formula	space group	theory	film extinction coefficient at 248 nm	n_film(248 nm)
SrLa5BiSe7	P1	r2SCAN with the gap of HSE06, with independent particles	1.92	2.60
Bi4WO8Te	Ima2	r2SCAN with the gap of HSE06, with independent particles	1.80	2.79
In2Ta4O11	R-3c	r2SCAN with the gap of HSE06, with independent particles	0.89	2.88
Hf7GaO	P3m1	r2SCAN, with independent particles	2.11	1.76
cubic strontium titanium oxide	Pm-3m	r2SCAN with the gap of HSE06, with independent particles	0.80	2.85
CdV2O6 (cadmium metavanadate)	Pbcn	r2SCAN+U with the gap of HSE06, with independent particles	1.75	2.84
CsRbMgCd2Te4	Ima2	r2SCAN+rVV10 with the gap of HSE06, with independent particles	1.69	2.81
TiSn3O5	P4mm	r2SCAN with the gap of HSE06, with independent particles	0.99	2.73
SnIBr (tin(II) bromide iodide)	Pnma	r2SCAN with the gap of HSE06, with independent particles	2.16	2.68
Na16In4SnTe12	I23	r2SCAN with the gap of HSE06, with independent particles	1.79	2.51
TiNbO3N	Amm2	r2SCAN+U with the gap of HSE06, with independent particles	1.88	2.84
Ag2Cd2Ga2Te3Se3	C2	r2SCAN with the gap of HSE06, with independent particles	1.60	2.75
NbSe2	R-3m	r2SCAN+D4, with independent particles	2.13	2.80
Os5Al3	P4/mmm	r2SCAN, with independent particles	2.51	1.93
Hf4Ta2C5	R-3m	r2SCAN+D4, with independent particles	1.90	2.43
MgNb2N3	P-31m	r2SCAN, with independent particles	1.61	2.59
Pt2ThSe4	P4/mnc	r2SCAN with the gap of HSE06, with independent particles	2.02	2.31
Bi3SbS6	R3	r2SCAN+rVV10 with the gap of HSE06, with independent particles	2.56	2.04
HfZrC2	R-3m	r2SCAN, with independent particles	1.91	2.55
AuRhO2	R-3m	r2SCAN with the gap of HSE06, with independent particles	1.90	2.91
Ba2BiAlTe5	Pnma	r2SCAN with the gap of HSE06, with independent particles	2.13	2.65
Zr3Al3C5	P6_3/mmc	r2SCAN, with independent particles	1.53	2.82
Re5Al3	P4/nmm	r2SCAN, with independent particles	3.15	2.48
c-zirconium(IV) nitride	-	r2SCAN with the gap of HSE06, with independent particles	1.75	3.46